Computed values

[HISS] Si dangling bond (backed by two N and one O) with added F near the interface of Si4O5N2 on Si(001), a-Si4O5N2 side of interface 1, d = 4.1 Å (remark: one site in one model; the site was built around H, so may be tight; a lower structure may be missing; not checked against measurements): dissociation energy for release of a free F atom, defect charge q = 0 in both initial and final states = 5.60 eV, E_bind (isolated F atom reference, EF = E_VBM(Si), > 0 if bound) = 5.55 eV, BE relative to gas-phase atomic F (EF = (EC + EV)/2 of Si, positive = favorable binding) = 5.60 eV, F detachment energy to a free atom (electron chemical potential at the Si conduction band bottom, positive if bound) = 5.60 eV
[r2SCAN+rVV10//rev-vdW-DF2] conversion of Ta(NH2)F2* to Ta(HF)(NH)F* on N-terminated ε-TaN(10-11) (remark: the same calculation in rev-vdW-DF2 missed its lab check): transition-state energy relative to the adsorbed reactant = 2.31 eV
[scalar-relativistic ωB97M-V] isolated neutral K–Cr atom pair, lowest-energy electronic solution found, vs. two non-interacting atoms (remark: not checked against measurements): interatomic potential at 1.1 Å = 50.96 eV, interatomic potential at 1.2 Å = 34.54 eV, interatomic potential at 1.3 Å = 23.59 eV, interatomic potential at 1.4 Å = 16.22 eV, interatomic potential at 1.5 Å = 11.10 eV, interatomic potential at 1.6 Å = 7.590 eV
[HSE06 on r2SCAN geometries] amorphous InGaZnO4 of low density (5.24 g/cm³), Zn atom (bonded to 4 O at 1.95 to 2.03 Å), defect-free, quenched sample 5 (remark: such values missed their lab check; a learned potential made the glass): ⁶⁷Zn quadrupolar coupling constant C_Q = -13.6 MHz
[HISS] regular C-C bond with added H near the interface of SiO2 on the polar faces of 4H-SiC (model 4), interface 1 (SiO2 on the silicon face, (0001), of 4H-SiC), 1.1 Å into the 4H-SiC (remark: one site in one model; the defect moves or rebonds away from this site; not checked against measurements): dissociation energy for release of a free H atom, defect charge q = -1 in both initial and final states = 3.59 eV, H binding energy relative to the gas-phase atom (positive when bound, electron chemical potential at the 4H-SiC CBM) = 2.59 eV
[ωB97M-V//ωB97X-D3(BJ)] gas-phase protolysis Ru(EtCp)2 + HI → Ru(EtCp)I + EtCpH, EtCpH: 1-ethylcyclopentadiene: Eckart tunnelling correction κ for the highest-energy TS at 100 °C = 1, Eckart tunnelling correction κ for the highest-energy TS at 200 °C = 1, Eckart tunnelling correction κ for the highest-energy TS at 300 °C = 1, Eckart tunnelling correction κ for the highest-energy TS at 400 °C = 1
[RPBE on r2SCAN geometries] SiO2, Si primary knock-on atom (PKA), alpha-quartz lattice, 180-atom simulation box at 0 K, single 39.1 eV recoil event along [0.5 0.5 -1 -0.51] from a site 4-fold coordinated by O, 36° off head-on with a bonded neighbor, O atom 3.4 Å along and 0.7 Å off the launch line (remark: not checked against measurements): stored defect energy after relaxation = 8.33 eV
[optB88-vdW//rev-vdW-DF2] MoF6* + B* → MoF5* + BF* on Mo(110) predosed to 23.2 B per nm², lateral cell area: 1.12 nm² (remark: the same calculation in rev-vdW-DF2 missed its lab check on clean surfaces' barriers; a ligand has nearly left the adsorbed molecule; only an estimate, as no saddle converged; the top lies below the separated reactants or products): activation energy of the reverse reaction from the separately adsorbed products = 1.81 eV
[transition-state theory with Eckart tunneling on r2SCAN-D4//ωB97X-D3(BJ)] the gas-phase silylation Cu(iPr-amd) + SiH4 → Cu(SiH3) + HiPr-amd, HiPr-amd: N,N'-diisopropylacetamidine, iPr-amd: N,N'-diisopropylacetamidinate (remark: not checked against measurements; the pair may be trapped as a complex): log10 k_HPL at 100 °C (k in cm³/molecule/s) = -9.4, log10 k_HPL at 200 °C (k in cm³/molecule/s) = -9.5, log10 k_HPL at 300 °C (k in cm³/molecule/s) = -9.9, log10 k_HPL at 400 °C (k in cm³/molecule/s) = -10.4
[ωB97M-V//ωB97X-D3(BJ)] gas-phase decomposition of the ScCl2(NCO)⁻ anion to NCO⁻ and neutral ScCl2 (remark: not checked against measurements; unsure, as CCSD(T) disagrees): E_diss at 0 K = 3.58 eV
[PBEsol ΔSCF on r2SCAN+rVV10 geometries] hydroxylated (-111) face of monoclinic-phase HfO2 bearing 2.3 terminal and 2.3 bridging OH groups per square nanometer, surface O atom (bonded to 2 H and Hf; donating an H bond to O; 0.1 Å above the adsorbate-free surface's top heavy atom) beside intact adsorbed ZrCl4, adsorbate coverage of 0.76 per nm² (remark: its lab check passed, but had no case like this; at best metastable, as a reacted form is lower; a bond of the surface opens): O 1s BE (vs. E_vac of the adsorbate-free surface, one-point calibration to experiment) = 538.73 eV, O 1s core-level shift with respect to the substrate line = 3.38 eV
[CCSD(T)//ωB97X-D3(BJ)] gas-phase dissociative ionization e⁻ + iPrCp → C8H10⁺ (SMILES CC(C)C1=CC=C[C]1) (rearranged) + H + 2 e⁻, parent molecule: isopropylcyclopentadienyl radical (remark: not checked against measurements): 0 K thermochemical threshold energy = 12.11 eV
[r2SCAN] aluminum- and fluorine-doped Hf0.5Zr0.5O2 in the nonpolar Pbcn o-phase (3.12% of cation sites and 1.56% of anion sites, respectively), zero stress, one Zr16Hf15AlO63F special quasirandom structure (SQS) (remark: not checked against measurements): pseudocubic short-axis length = 4.936 Å, bpc (apc ≤ bpc ≤ cpc) = 5.212 Å, pseudocubic long-axis length = 5.715 Å
[B2GP-PLYP-D3(BJ)//ωB97X-D3(BJ)] gas-phase ion-pair formation e⁻ + MeCHO → CH2CHO⁺ (rearranged) + H⁻ + e⁻, parent molecule: acetaldehyde (remark: not checked against measurements): 0 K thermochemical threshold energy = 12.58 eV
[PBEsol + non-self-consistent spin-orbit coupling on rescaled r2SCAN geometries] MoP (space group P-6m2), free-standing 1.11 nm thick (0001) film, 7 atomic layers, both faces Mo-terminated, with 5.5 N atoms/nm² adsorbed in an ordered layer on the top face, 300 K, current along [1-100] (remark: not checked against measurements): G_ball/W = 7.17 G₀/nm, area-specific ballistic conductance G_bal/A = 0.503 ×10¹⁵ S/m², (G_bal/A)/(G_bal/A)_bulk = 0.812, electrical conductivity normalized to the bulk value for the same constant relaxation time = 0.350, ballistic conductance relative to the clean film along the same crystal direction = 0.733
[a collision-limit estimate on ωB97M(2)//PBE0-D3(BJ)] gas-phase reaction Ge(iBu)Cl3 → GeCl3 + iBu (remark: not checked against measurements): upper-bound log10 k(p→∞) at 200 °C, with k in s⁻¹ = -16.7, upper-bound log10 k(p→∞) at 300 °C, with k in s⁻¹ = -10.2, upper-bound log10 k(p→∞) at 400 °C, with k in s⁻¹ = -5.7
[PBEsol] wurtzite Ga0.75Sc0.25N with Gd on 4.17% of the cation sites, stress-free, one quasi-random Ga34Sc12Gd2N48 cell, uniform polarization reversal through the layered hexagonal structure (remark: the same calculation in r2SCAN+rVV10 missed its lab check; real films switch at far lower fields): ideal coercive field from the steepest point of the switching energy profile, forward = 21.7 MV/cm, theoretical intrinsic coercivity from the steepest slope of the polarization-reversal path, backward = 21.8 MV/cm
[ωB97X-D3(BJ)] gaseous Al(vinyl)Cl, name: chloro(vinyl)aluminium: centre-to-ligand Al–C distance = 1.952 Å, Al-Cl internuclear distance = 2.118 Å, C–Al–Cl interatomic angle = 115 °
[optB88-vdW//rev-vdW-DF2] the reaction CH* → C* + H* on Al/Co-terminated CoAl(110) (remark: the same calculation in rev-vdW-DF2 missed its lab check): transition-state energy relative to the adsorbed reactant = 0.95 eV
[rev-vdW-DF2//r2SCAN+rVV10] clean Si0.75Ge0.25(001)-(2×1) at the in-plane lattice constant of Si (−1.0% strain), reaction SiH2Cl2(g) → SiHCl2* + H* (dissociative adsorption) at the two atoms of one dimer (bare Ge and bare Ge), lateral cell area of 2.36 nm² (remark: r2SCAN+rVV10 missed its lab check on barriers; one random arrangement of the alloy): transition-state energy relative to the adsorbed state = 0.67 eV, TS energy vs. separated reactants = 0.23 eV, Ea,rev = 1.72 eV, maximum uphill energy along the reaction pathway, from any state to any later one = 0.67 eV
[r2SCAN] interstitial K in p-OSG (SiCOH), CH3/Si = 2/3, total cell charge +1, mean over cells of the lowest-energy site (remark: this method missed its lab check; the glass is a bond-switching model): minimum interatomic distance to K = 2.76 Å
[r2SCAN] ZrHg3 (space group Pm-3m), r2SCAN lattice parameters and atomic positions (remark: the lattice has imaginary phonons at 295 K in one or more functionals): ρ₀ × λ, isotropic constant electron mean free path = 11.6 ×10⁻¹⁶ Ω m²
[rev-vdW-DF2] the reaction CNH* → CN* + H* on Si-terminated NiSi2(111): N-H bond length in the transition state (breaking bond) = 1.20 Å, transition-state imaginary-mode wavenumber with immobile slab atoms, sign dropped = 529 cm-1, total net Bader charge of the adsorbed species in the TS geometry = -0.66 e, ZPVE correction to the forward barrier height = -0.17 eV
[harmonic transition-state theory on RPBE//rev-vdW-DF2] the reaction Ir(CH3C(O)CC(CH3)O)(C2H4)2* → Ir(C2H4)2* + CH3C(O)CC(CH3)O* on Ir(111) (remark: no saddle, as the path falls straight to the products): log10 k_fwd (s⁻¹) at 200 °C = 12.9, log10 k_fwd (s⁻¹) at 300 °C = 12.8, log10 k_fwd (s⁻¹) at 400 °C = 12.7, log₁₀(k_−1/s⁻¹), reverse step, per site with θ = 1 for each reacting adsorbate, T = 300 °C = 4.9